formula & system & theory & lowest optical phonon at the zone centre (negative if imaginary) [cm⁻¹] \\
\hline
cubic perovskite strontium titanate & [001] axis strained uniaxially by +3% & r2SCAN+D3(BJ) & -216.0 \\
CuPt-ordered InGaAs2 & - & DFT-LDA & 47.42 \\